Computed values

Formula, Space group, Theory, Result
CrO8Rb3, I-42m, r²SCAN, field gradient Vzz (Cr) -1.31 ×10²¹ V/m²; field gradient's asymmetry (Cr) 0.00; quadrupole coupling size (Cr) 4.77 MHz; highest NQR line (Cr) 2.38 MHz
NiPt6Zr, C2/m, r²SCAN, states at the Fermi level per eV per atom of its element (Zr 4d) 0.30; states at the Fermi level per eV per atom of its element (Ni 3d) 0.59; states at the Fermi level per eV per atom of its element (Pt 5d) 0.85